Calculated properties

- hydroxylated β-Ga2O3(010), with 5.8 terminal OH and 5.8 bridging OH per nm², band of the O-H stretch of hydrogen-bonded OH bonded to Ga (2 modes per cell), 1.4 nm² cell: r²SCAN+rVV10 (remark: noisy force constants) Cartesian IFC between the bonded atoms in the bond direction 43.8 eV/Å²